According to r2SCAN, In₂BSb₃ (P3̄m1, trigonal) (under biaxial strain of -2% in the (112̄0) plane) has an ε_⊥ (normal to the (112̄0) plane) of 1.370 %.
According to PBE, hexagonal Laves phase TaCr₂ (under biaxial strain of -1.2% in the (112̄0) plane) has an ε_⊥ (normal to the (112̄0) plane) of 1.211 %.